Calculated properties

| Crystal | Case | Functional | Result |
|---|---|---|---|
| exit-channel complex of the gas-phase TaH(CH3O)4 + SiH4 → TaH2(CH3O)3 + SiH3OCH3 ligand exchange | calculated as a singlet | ωB97X-D3(BJ) | entropy at 298 K and 1 bar relative to the separated reactants -154.7 J/(mol K); Ta-Si distance (additional bond between the two reactants) 3.25 Å; Ta-Si Mayer bond order (additional bond between the two reactants) 0.14; total Hirshfeld charge on the first reactant's atoms 0.05 e |
| intermediate of the gas-phase reaction CoCp(CO)2 + Si(OCH3)(OSiH3)3 → Co(CH3O)(CO)2 + Si(OSiH3)3(cyclo[CHCHCHCHCH]) | singlet, with both the old and the new bonds; second reactant: a molecular model of a methoxy group; surface modeled: silica | ωB97X-D3(BJ) | entropy at 298 K and 1 bar relative to the separated reactants -264.8 J/(mol K); total Hirshfeld charge on the first reactant's atoms 0.39 e |
| an intermediate of the gas-phase ligand exchange NiCl2 + SiH2Cl2 → NiHCl + SiHCl3 | triplet, with both the old and the new bonds | ωB97X-D3(BJ) (ωB97X-V for some structures) | entropy at 298 K and 1 bar relative to the separated reactants -144.7 J/(mol K) |